At the r2SCAN level, CuAu-ordered CuInS2 in P-4m2 (ε = +2% along [100], all other strain components zero) shows an E_strain of 3.219 meV/atom and a uniaxial tensile stress (negative in compression) of 2.394 GPa.

According to PET-MAD-S 1.6 (machine-learned potential), HfZrO4 in P-4m2 (-1.6% biaxial strain in the (001) plane) has an E_strain of 10.78 meV/atom and a mean in-plane stress σ∥ (positive = tensile) of -9.849 GPa.

According to SevenNet-0 (machine-learned potential), tetragonal CuCrTe2 in P-4m2 (ε = +2% along [100], all other strain components zero) has an E_strain of 2.170 meV/atom and a uniaxial tensile stress (negative in compression) of 1.244 GPa.

According to PBE, alpha-LiAlO2 in R-3m (ε = -1.5% along [0001], all other strain components zero) has an E_strain of 1.725 meV/atom and a uniaxial tensile stress (negative in compression) of -3.912 GPa.

According to PET-OMAD-S (machine-learned potential), Ta2W3Ge5Si5 in Cm (-3.6% uniaxial strain along [010], other dimensions held) has an E_strain of 24.70 meV/atom and a uniaxial tensile stress (negative in compression) of -15.99 GPa.

According to MACE-MPA-0 (machine-learned potential), monoclinic ordered Cs0.5Rb1.5Se3 in Cm ((001) in-plane biaxial strain of -4.5%, no out-of-plane cell relaxation) (remark: doubtful: it relaxed to a cell whose proportions differ from the given one's by over 8%) has an E_strain of 16.75 meV/atom and a mean in-plane stress σ∥ (positive = tensile) of -1.784 GPa.

At the PET-OMAD-S (machine-learned potential) level, WMo2 in C2/m (+2% biaxial strain in the (001) plane, other dimensions held) shows an E_strain of 22.46 meV/atom and a mean in-plane stress σ∥ (positive = tensile) of 11.12 GPa.

At the PET-MAD-S 1.6 (machine-learned potential) level, rhombohedral LaPt2Si in R-3m (+1% strain applied along the [11-20] axis) shows an E_strain of 1.010 meV/atom and a uniaxial tensile stress (negative in compression) of 1.589 GPa.